r²SCAN+rVV10 gives bare ZrN(100) following sulfur adsorption, 4.8 × 10¹⁴ cm⁻² S added (0.84 nm² supercell) (remark: a rebuilt layer, which a real surface needn't reach) a mean Bader charge of lifted surface Zr bonded to 3 S from the added atoms, before modification of 1.99 e, a ⟨q_Bader⟩ after modification, lifted surface Zr bonded to 3 added S of 2.08 e, a ⟨d(Zr–N)⟩ before modification (unbroken back bonds, lifted surface Zr bound to 3 added S) of 2.293 Å and a mean intact Zr–N back-bond length after modification for a raised surface Zr atom bound to 3 added S of 2.291 Å.

r²SCAN+rVV10 predicts that restructured low-cristobalite SiO2(101) carrying NH2, after uptake of 1.2 HF nm⁻² (1.63 nm² supercell) (remark: the surface is metastable, as it has a lower form) has a mean net atomic charge (Bader) before modification, surface Si that gains 1 added F neighbours of 3.33 e, a q_Si from Bader analysis, averaged over surface Si with 1 bonded added F, after modification of 3.37 e, a dbb(Si–O), mean over intact back bonds, before modification, surface Si bonded to 1 added F of 1.621 Å and a dbb(Si–O), mean over intact back bonds, after modification, surface Si bonded to 1 added F of 1.605 Å.